Computed values

We ran HSE06//r²SCAN+rVV10 on the reaction O(surface) + H2S(g) → S(surface) + H2O(g) on initially bare anatase TiO2(101), after replacing 0.9 O per nm² by S (cell area 1.16 nm²) (remark: not checked against measurements) and found that its ΔEr averaged over coverage from 0 to this value is 0.23 eV. When the reaction OH(surface) + 1/2 F2(g) → F(surface) + 1/2 O2(g) + 1/2 H2(g) on rearranged model of amorphous InGaZnO₄ with OH termination in which fluorine replaces 0.9 OH groups per square nanometer (cell area 1.16 nm²) is calculated with HSE06//r²SCAN+rVV10 (remark: not checked against measurements; one patch of a glass that a learned potential made), the ΔEr averaged over coverage from 0 to this value is -0.73 eV. When the reaction O(surface) + Cl2(g) → 2 Cl(surface) + 1/2 O2(g) on initially clean α-Al₂O₃(0001) slab in which 5.1 oxygen atoms per nm² have each been exchanged for 2 Cl (cell area 1.37 nm²) is calculated with r²SCAN+rVV10 (remark: not checked against measurements; a rebuilt layer, which a real surface needn't reach), the ΔEr averaged over coverage from 0 to this value is -0.33 eV. We ran RPBE//r²SCAN+rVV10 on the reaction O(surface) + 1/2 S2(g) → S(surface) + 1/2 O2(g) on rearranged form of bare monoclinic HfO2(001), after replacing 0.9 O per nm² by S (cell area 1.05 nm²) (remark: not checked against measurements) and found that its ΔEr averaged over coverage from 0 to this value is 1.47 eV. We ran rev-vdW-DF2//r²SCAN+rVV10 on the reaction HF(g) → F(surface) + 1/2 H2(g) on initially clean Si(100)-p(2×2) with buckled dimers after adsorption of 6.8 F atoms per nm² (cell area 1.18 nm²) (remark: r2SCAN+rVV10 missed its lab check on metals) and found that its ΔEr averaged over coverage from 0 to this value is -1.88 eV. When the reaction 1/2 F2(g) → F(surface) on initially bare InP(110), after adsorbing 2.7 F per nm² (1.47 nm² cell) is calculated with rev-vdW-DF2//r²SCAN+rVV10 (remark: r2SCAN+rVV10 missed its lab check on metals; a rebuilt layer, which a real surface needn't reach), the ΔEr averaged over coverage from 0 to this value is -3.34 eV and the mean ΔE_rxn from 1.4 nm⁻² up to this coverage is -3.69 eV. We ran rev-vdW-DF2//r²SCAN+rVV10 on the reaction HBr(g) → HBr(surface, split or whole) on initially bare Ge(100), with buckled dimers (p(2×2)), after adsorbing 1.6 HBr per nm² (1.28 nm² cell) (remark: r2SCAN+rVV10 missed its lab check on metals) and found that its ΔEr averaged over coverage from 0 to this value is -1.77 eV and its mean ΔE_rxn from 0.8 nm⁻² up to this coverage is -1.77 eV. We ran r²SCAN+rVV10 on the reaction OH(surface) + 1/2 F2(g) → F(surface) + 1/2 O2(g) + 1/2 H2(g) on hydroxylated bixbyite In2O3(111), with 3.4 bridging OH per nm², after replacing 0.6 OH per nm² by F (1.78 nm² cell) (remark: not checked against measurements) and found that its ΔEr averaged over coverage from 0 to this value is -0.74 eV. We ran RPBE//r²SCAN+rVV10 on the reaction F(g) → F(surface) on F/Ir(111) with 15.7 F atoms nm⁻² adsorbed on the originally clean surface (cell area 0.76 nm²) (remark: r2SCAN+rVV10 missed its lab check) and found that its ΔEr averaged over coverage from 0 to this value is -3.00 eV. We ran r²SCAN+rVV10 on the reaction OH(surface) + HF(g) → F(surface) + H2O(g) on hydroxylated β-Ga2O3(010), with 5.8 terminal OH and 5.8 bridging OH per nm², after replacing 5.8 OH per nm² by F (1.37 nm² cell) (remark: not checked against measurements) and found that its ΔEr averaged over coverage from 0 to this value is -0.30 eV and its mean ΔE_rxn from 2.9 nm⁻² up to this coverage is -0.19 eV. When the reaction S(g) → S(surface) on S adsorbed on clean RuAl(110), coverage 1.0 nm⁻² (cell area 1.00 nm²) is calculated with RPBE//r²SCAN+rVV10 (remark: r2SCAN+rVV10 missed its lab check; r2SCAN+rVV10's magnetism here may be an artefact), the ΔEr averaged over coverage from 0 to this value is -4.74 eV. When the reaction S(surface) + 2 H2O(g) → 2 O(surface) + H2S(g) + H2(g) on 1L-MoS₂ after S → 2 O exchange at 5.7 S sites per nm² (cell area 1.40 nm²) is calculated with RPBE//r²SCAN+rVV10 (remark: not checked against measurements; a rebuilt layer, which a real surface needn't reach), the ΔEr averaged over coverage from 0 to this value is 2.59 eV and the mean ΔE_rxn from 2.9 nm⁻² up to this coverage is 2.18 eV.